Computed values

According to DFT (r2SCAN), CaCuP (P63/mmc) has a heat of formation of -0.99 eV per atom.
According to MACE-MPA-0 (machine-learned potential), Rh2CuAl (P4/mmm) has a heat of formation of -0.55 eV per atom.
According to DFT (r2SCAN), Na2H2I3Br (Fmm2) has a heat of formation of -0.86 eV per atom.
At the DFT (PBEsol) level, BaSrSnO4 (Cmcm) shows a heat of formation of -2.45 eV per atom.
At the rVV10 level, Bi3S3O2 (I4/mmm) shows a heat of formation of -0.88 eV per atom.
According to DFT (r2SCAN), RaMg2S2O (Immm) has a heat of formation of -2.07 eV per atom.
At the DFT (PBEsol) level, CaZn2Ga3 (P6/mmm) shows a heat of formation of -0.23 eV per atom.
At the DFT-LDA level, PdAlSb (F-43m) shows a heat of formation of -0.48 eV per atom.
At the optB88-vdW level, Nb5Mo3C4 (Cm) (remark: doubtful: it includes the strain energy of another functional's geometry) shows a heat of formation of -0.39 eV per atom.
At the DFT (r2SCAN) level, Sr2Zn4InGaGe2 (Amm2) shows a heat of formation of -0.42 eV per atom.
At the rVV10 level, Sn6SiO8 (F-43m) shows a heat of formation of -1.72 eV per atom.
At the rVV10 level, TaWV2S8 (P3m1) shows a heat of formation of -1.00 eV per atom.